First-principles data

We ran r2SCAN+rVV10 on the coincidence interface of B20 CoSi(001) with Ta-terminated WC-type TaN(0001) (domain-matched at 8:21 surface unit cells, 0° twist, TaN carrying strains of -0.5% and -1.5%) (remark: not checked against measurements; an idealized interface; the interface was relaxed in a higher electronic state; its electronic or magnetic state is unsure) and found that its work of cleaving inside the CoSi, leaving its interfacial layer attached is 3.64 J/m².
We ran r2SCAN on La on Zn's site in wurtzite ZnO (P63mc) and found that its distance from the La atom to its nearest neighbour, O (charge +1) is 2.25 Å and its displacement of the La atom from the lattice site (charge +1) is 0.02 Å.
When (benzene)(1,3-cyclohexadiene)ruthenium adsorbed on a full inhibitor layer of aniline (bound by aniline → C6H6N* + ½ H2; 4.5 per nm²), less one molecule per cell, on bare TiN(100) (1.78 nm² cell) is calculated with r2SCAN+rVV10 (remark: not checked against measurements; its electronic state is in doubt), the molecular adsorption energy (negative if bound) is -0.68 eV.
We ran ωB97M-V//r2SCAN+rVV10 on SiHMe3 adsorbed on bare β-Ga2O3(010) (molecular adsorbate, areal density 0.73 nm⁻²) (remark: not checked against measurements; the surface is metastable, as it has a lower form; at best metastable, as a reacted form is lower in r2SCAN+rVV10) and found that its adsorption energy (negative if bound) is -1.12 eV.